formula  space group  case  method  result  lab value
cubic SnZrBa2O6  Fm-3m  -  GGA-PBE  lowest optical phonon frequency at Γ (imaginary shown as negative) 41.55 cm⁻¹  -
rhombohedral Ga2S3  R-3c  -  LDA  lowest optical phonon frequency at Γ (imaginary shown as negative) 77.37 cm⁻¹  -
orthorhombic LiSbS2  Pmmm  -  GGA-PBEsol  lowest optical phonon frequency at Γ (imaginary shown as negative) -80.01 cm⁻¹  -
fluorite-type CoSi2  Fm-3m  -3% uniaxial strain along [111]  GGA-PBEsol  lowest optical phonon frequency at Γ (imaginary shown as negative) 344.5 cm⁻¹  -
hexagonal WS2  P63/mmc  +3% biaxial strain in the (0001) plane, other dimensions held  PBE+D3(BJ)  lowest optical phonon frequency at Γ (imaginary shown as negative) 25.31 cm⁻¹; one-third of the trace of the high-frequency dielectric tensor 11.86  unstrained WS2 (3R, R3m): electronic permittivity 6.8 (along c, from reflectance at 0.83 um, at liquid-nitrogen temperature)
orthorhombic PbCdTi2  Pmmm  -0.75% biaxial strain in the (001) plane  WC  lowest optical phonon frequency at Γ (imaginary shown as negative) 74.82 cm⁻¹  -
hexagonal TaN  P63mc  -  PET-OMAD-S (machine-learned potential)  lowest optical phonon frequency at Γ (imaginary shown as negative) 106.1 cm⁻¹  -
trigonal Au3RbSe2  P-3m1  +1.2% biaxial strain in the (0001) plane  GGA-PBEsol  lowest optical phonon frequency at Γ (imaginary shown as negative) 35.25 cm⁻¹; one-third of the trace of the high-frequency dielectric tensor 7.255; mean long-wavelength refractive index 2.693  -
tetragonal TiHf2C2N  I4mm  -  PET-MAD-S 1.6 (machine-learned potential)  lowest optical phonon frequency at Γ (imaginary shown as negative) 115.8 cm⁻¹  -
1T-HfSe2  -  -1.5% biaxial strain in the (0001) plane  SevenNet-0+D3(BJ) (machine-learned potential)  lowest optical phonon frequency at Γ (imaginary shown as negative) 105.8 cm⁻¹  -
InScN2  P-4m2  -  PET-OMAD-S (machine-learned potential)  lowest optical phonon frequency at Γ (imaginary shown as negative) 155.0 cm⁻¹  -
rhombohedral WVTi3C5  R3m  -  PET-OMat-S (machine-learned potential)  lowest optical phonon frequency at Γ (imaginary shown as negative) 87.36 cm⁻¹  -